Calculated properties

## amorphous InGaZnO4 quenched at 3 K/ps, Ga atom (bonded to 4 O; to 5 O without the defect; 3.14 Å from the defect) at an O vacancy (charge 0; the missing O was bonded to 1 In, 1 Ga and 2 Zn; nearest metals Zn at 1.4 Å, Zn at 1.7 Å, In at 2.3 Å, Ga at 2.7 Å and Ga at 3.1 Å)
HSE06 on r2SCAN geometries results
remark: such values missed their lab check; a learned potential made the glass; includes a lasting rearrangement of the glass
⁷¹Ga quadrupolar coupling constant C_Q: 16.9 MHz